First-principles data

Formula; Space group; System; Theory; Remark; Calculated energy band gap [eV]
Ru3Ga2B2; Cmmm, No. 65; -; PBEsol+DMFT; -; 0.00
Sr2Au2InGa5; C2, No. 5; -; DFT-HSE06; -; 0.00
SrO2; I4/mmm, No. 139; -; r2SCANh; -; 4.30
C4H8N10O8; P-1, No. 2; (001) in-plane biaxial strain of +1.5%; DD-r2SCANH; -; 5.38
CoSeCl; C2/m; -; DFT (LDA); -; 0.38
Y2Ag2MgGa2; P1, No. 1; P1-type ordering; DFT-HSE06; -; 0.00
Hf6Bi2As; P-62m, No. 189; -; optB88-vdW; -; 0.00
SrMoS3; Pm-3m; at 4.5 GPa; DFT-HSE06; -; 0.00
Be2Mg3Se2Te3; R3m, No. 160; at the lattice parameters of Be2Cd3Se2Te3; DFT-HSE06; -; 2.17
TiP; I41md, No. 109; -; PBEsol+DMFT; -; 0.00
HfS2Br2; C2/m, No. 12; -; rev-vdW-DF2; -; 1.59
UReB3; P63/mmc, No. 194; -; DFT-PBEsol; -; 0.00
Ti2Ir3Ru3; P-3m1, No. 164; -; HSE12s+SOC; -; 0.00
WV2S2Se4; P3m1, No. 156; alternating spin-up and spin-down (11-20) planes; SCAN+rVV10; -; 0.00
FeRhPdMn; I-4m2, No. 119; at 9 GPa; DFT (LDA); -; 0.00
MnPd3Ag4; Immm; spins ferromagnetic; DFT-r2SCAN; -; 0.00
GdCuF6; R-3m, No. 166; at the lattice parameters of LaCuF6; MS-PBEl; -; 1.19
ZrMoSn2S8; C2/m; -; AM05; -; 0.00
CrN; I4/mmm, No. 139; -; TASK; -; 0.00
CsNa3S2; P-4m2, No. 115; -; DD-r2SCANH; -; 3.59
In5GaAs2Sb4; Pm; +1% uniaxial strain along [010], other dimensions held; DFT-r2SCAN; -; 0.00
La4Sc2O; I4/mmm, No. 139; -; DFT-PBEsol; -; 0.00
HfFePd6; P4/mmm, No. 123; -; PBEsol+SOC; -; 0.00
Hf2ZrNi4Si4; Immm, No. 71; under uniaxial strain of +1% in the [001] direction; DFT-PBEsol; -; 0.00
Cr3Pd; Pm-3n, No. 223; -; DFT-HSE06; -; 0.00
V2W4C3N3; P3m1; -; DFT-HSE06; -; 0.00
FePt3Pd3; Cm, No. 8; at the lattice parameters of FeCo3Pd3; DFT-HSE06; -; 0.00
Nb5Ga2C3; R-3m; -; DFT (LDA); -; 0.00
FePtPd3Mn3; Pmm2, No. 25; -; GAM; not the ground state; 0.00
BaSrPt; P4/nmm, No. 129; -; DFT-HSE06; -; 0.00
Ca3In3Si2TaO14; P321, No. 150; at the lattice parameters of Ca3Ga3Si2TaO14; SCAN+rVV10; -; 3.89
CO; Pnma; at 0.5 GPa; rev-vdW-DF2; -; 5.05